DFT results

anhydrite (CaSO4) (space group Cmcm), +1.6% uniaxial strain along [100], other dimensions held
functional: DFT (r2SCAN)
nearest-neighbor distance averaged over all atoms: 1.625 Å
d<sub>min</sub>(S–first shell): 1.479 Å
longest S bond length in the first coordination shell: 1.481 Å

AgYSe<sub>2</sub> (space group C2)
functional: DFT (PBEsol)
S-wave velocity of the polycrystalline material: 1.825 km/s
θ<sub>D</sub> from the mean sound velocity: 212.3 K

Al<sub>4</sub>Cu<sub>3</sub>Ru (space group Cmmm)
functional: r2SCAN+SOC
atomic volume: 13.0 Å³/atom

MgSe2 (space group R-3m), +1.2% biaxial strain in the (0001) plane
functional: AM05
frequency of the lowest Γ-point optical mode (negative values denote imaginary frequencies): 82.59 cm⁻¹